{"formula": "AsP₂", "sg": "No. 12", "xc": "r2SCAN+rVV10", "remark": "metallic, and in good metals electrons carry most of the heat", "B/G": 1.49, "longitudinal sound velocity [km/s]": 3.83, "S-wave velocity VS [km/s]": 2.28, "average speed of sound [km/s]": 2.53, "TD [K]": 264, "glass limit of κ_lat [W m-1 K-1]": 0.58}
{"formula": "orthorhombic V₂C", "xc": "r2SCAN", "⟨V_Bader⟩(V) [Å^3]": 10.6, "⟨V_Bader⟩(C) [Å^3]": 11.2}
{"formula": "CsRb2Au3P2", "sg": "R-3m", "xc": "r2SCAN+rVV10", "ΔHf [eV per atom]": -0.58}
{"formula": "ScY₃Se₄", "sg": "No. 65", "xc": "r2SCAN", "R at λ = 450 nm [%]": 15, "R at λ = 550 nm [%]": 52, "R at λ = 633 nm [%]": 73, "R at λ = 650 nm [%]": 76}
{"formula": "GaPd₂Hf₂Sb", "sg": "No. 122", "xc": "HSE06", "calculated minimum direct band gap [eV]": 0.63, "calculated band gap with SOC [eV]": 0.63, "calculated smallest same-k valence-to-conduction gap with SOC [eV]": 0.63}
{"formula": "Sr2AuIn8", "sg": "P4/mmm", "xc": "r2SCAN", "free-carrier plasma energy without interband screening [eV]": 5.23, "minimum principal-axis bare plasma energy ħω_p,min [eV]": 4.26, "lowest plasmon frequency [eV]": 11.36, "localized surface plasmon resonance quality factor −ε1/ε2 at 633 nm": 1.1, "percentage of solar radiation absorbed by an opaque slab [%]": 23, "light transmittance τv of a 10 nm layer [%]": 21}
{"formula": "ZrY₂Rb₂Se₆", "sg": "No. 12", "xc": "HSE06", "calculated bandgap [eV]": 2.23}
{"formula": "RhCo₇", "sg": "No. 187", "xc": "r2SCAN", "worst-axis resistivity scaling figure of merit ρ0 × λ [×10⁻¹⁶ Ω m²]": 9.90, "current spin polarisation P [%]": 48}